AlIn2GaP3Sb (Pm), -0.8% biaxial strain in the (001) plane | HSE06 | longest distance from P to its first shell of neighbours 2.625 Å | strain normal to the (001) plane 0.429 %
α-CdP<sub>2</sub>, at 2 GPa | HSE06 | longest distance from P to its first shell of neighbours 2.185 Å | change in volume -2.966 %
LiMoPO (Pmma), -2.4% biaxial strain in the (100) plane | r2SCAN | longest distance from P to its first shell of neighbours 2.494 Å | strain normal to the (100) plane 1.262 %
In<sub>3</sub>AlP<sub>2</sub>Sb<sub>2</sub> (Amm2), +1% uniaxial strain along [100] | r2SCAN | longest distance from P to its first shell of neighbours 2.614 Å | mean transverse strain -0.264 %